compound; case; method; remark; result
pristine bixbyite-type In₂O₃(111); "surface In atom (bonded to 5 O, and to Cl of the adsorbate; 0.9 Å below the adsorbate-free surface's top heavy atom; one of 2 alike) beside reacted MoO2Cl2 (split into ClMoO2 (on In and O) and Cl (on In)), 0.56 nm⁻² coverage"; PBEsol ΔSCF on r2SCAN+rVV10 geometries; "its lab check passed, but had no case like this; other products may be lower"; XPS chemical shift of In 3d5/2 from the substrate component 0.04 eV
bare amorphous InGaZnO4; "surface In atom (bonded to 3 O, and to N of the adsorbate; 0.7 Å below the adsorbate-free surface's top heavy atom) beside intact adsorbed SiH3(NiPr2), coverage 0.86 per nm²"; r2SCAN ΔSCF on r2SCAN+rVV10 geometries; "its lab check passed, but had no case like this; one small patch, and a learned potential made the glass; partly dissociated, with a bond stretched by over 18%; at best metastable, as a reacted form is lower; a bond of the surface opens"; "XPS chemical shift of In 3d5/2 from the substrate component 0.62 eV; In 3d5/2 BE shift from the substrate line (initial-state part only) 0.61 eV; final-state (screening) contribution to the In 3d5/2 binding energy shift from the substrate line 0.01 eV"